Calculated properties

DFT (PBEsol) predicts that Al₂Ga₃ScN₆ (Cm) has a computed widest DOS gap near the Fermi level EF of 2.721 eV and a computed highest occupied to lowest unoccupied eigenvalue gap of 2.721 eV.
PBE0 predicts that AlIn₂N₃ (Cmc2₁) has a computed widest DOS gap near the Fermi level EF of 2.523 eV and a computed highest occupied to lowest unoccupied eigenvalue gap of 2.523 eV.